Computed values

La₂NiGeO₆ (No. 14) | r2SCAN+U | electron density of states mass: 2.9 m_e | effective density of conduction states at 300 K: 1.2e+20 per cm³ | distance to the next conduction band of its spin: 0.14 eV | hole mass: 1.4 m_e | hole density of states mass: 2.6 m_e | effective density of valence states at 300 K: 1e+20 per cm³
AcCoIrO6 (P312) | r2SCAN+U | field gradient Vzz (Co): 0.23 ×10²¹ V/m² | field gradient's asymmetry (Co): 0.00 | quadrupole coupling size (Co): 2.33 MHz | highest NQR line (Co): 0.499 MHz | field gradient Vzz (Ac): -30.8 ×10²¹ V/m² | field gradient's asymmetry (Ac): 0.00